Computed values

BLYP run on BaMg2Ag2Ga2 intermetallic (space group R-3m) (remark: doubtful: it includes the strain energy of another functional's geometry) finished: formation energy per atom = -0.3 eV/atom
r2SCAN+rVV10 run on W2CoPt intermetallic (space group I4/mmm) finished: formation energy per atom = 0.0 eV/atom
vdW-DF3-opt2 run on Hf2SeTe3 (space group Pm), two-dimensional structure, 1 monolayer (remark: doubtful: it includes the strain energy of another functional's geometry) finished: formation energy per atom = -0.8 eV/atom
r2SCAN+SOC run on La6RuSn2 intermetallic (space group P-62m) (remark: doubtful: it includes the strain energy of another functional's geometry) finished: formation energy per atom = -0.6 eV/atom
PBEsol run on Sr3AlGaAs4 (strontium aluminum gallium arsenide) (space group Cm) finished: formation energy per atom = -0.9 eV/atom
TPSS run on ScInZnSe3 (scandium indium zinc selenide) (space group P21/m) (remark: doubtful: it includes the strain energy of another functional's geometry) finished: formation energy per atom = -1.0 eV/atom
SevenNet-l3i5 (machine-learned potential) run on NiAu2Zn2 intermetallic (space group C2/m) finished: formation energy per atom = -0.2 eV/atom
optB88-vdW run on C-type yttria (remark: doubtful: it includes the strain energy of another functional's geometry) finished: formation energy per atom = -4.0 eV/atom; vs experimental value: formation enthalpy -1905 kJ/mol (C-type)
rev-vdW-DF2 run on PtS2Se4SnZr (space group Cm) finished: formation energy per atom = -0.7 eV/atom
HSE06+D3(BJ) run on Sb3Se4 (space group R-3m), two-dimensional structure, 1 monolayer (remark: doubtful: it includes the strain energy of another functional's geometry) finished: formation energy per atom = -0.1 eV/atom
r2SCAN run on Hf2NiSi2 (hafnium nickel silicide) (space group C2/m) finished: formation energy per atom = -0.9 eV/atom
r2SCAN run on Cs4Re6Se13 (cesium rhenium selenide) (space group C2/c) finished: formation energy per atom = -0.8 eV/atom